At the BEEF-vdW on rescaled rev-vdW-DF2 geometries level, the atomic Cl adsorbate on the Ru(10-10) slab (Cl at 1.4 at./nm², strongest binding site) (remark: the same calculation in rev-vdW-DF2 missed its lab check on pure metals) shows an E_ads of Cl vs. HCl(g) − ½ H2(g), negative if exothermic of -1.53 eV.
At the RPBE-D3(0) on r2SCAN+rVV10 geometries level, one CH4 molecule on free-standing monolayer h-BN with a 16-atom hole (four rings, fused as in pyrene) whose 10 rim atoms each carry one H (the relaxed defect's two sides differ, and one is called the upper) (remark: r2SCAN+rVV10 missed its lab check on the few such cases measured) shows an adsorption energy (in its physisorption well on the way in from above, negative if bound) of -0.216 eV.
According to RPBE on rescaled rev-vdW-DF2 geometries, atomic Cl on the N-terminated ε-TaN(10-11) surface (Cl at 1.2 at./nm², strongest binding site) (remark: the same calculation in rev-vdW-DF2 missed its lab check on pure metals) has an E_ads of Cl vs. HCl(g) − ½ H2(g), negative if exothermic of -2.03 eV.
According to BEEF-vdW on rescaled rev-vdW-DF2 geometries, the atomic F adsorbate on the Nb(110) slab (F at 1.6 at./nm², strongest binding site) (remark: the same calculation in rev-vdW-DF2 missed its lab check on pure metals) has an E_ads of F vs. HF(g) − ½ H2(g), negative if exothermic of -2.00 eV.